Simulation summary

p(2×2) asymmetric-dimer phase of bare Si(100), gain peak (mostly the rock of CH3 bonded to C; the lower in wavenumber of 2 such) in the infrared difference spectrum (after less before, reacting groups only, field normal to the surface, 20 cm-1 line width) of the step Hf(NEtMe)4 → Hf(NEtMe)3* + NEtMe*, A_cell = 1.2 nm²
functional: r²SCAN+rVV10
remark: the product may have lower forms
harmonic frequency: 994 cm^-1

α-cristobalite SiO2(101) with 4.9 single silanols per nm², band of the bend of OH bonded to Hf and Si (one mode per cell) at the reacting site before the step O-HfCl3* + H2O → O-HfCl2(OH)* + HCl (earlier: HfCl4 binds at O-H and loses Cl as HCl), 1.6 nm² cell
functional: DFT-PBEsol
remark: such values missed their lab check in r2SCAN+rVV10
harmonic frequency: 1152 cm^-1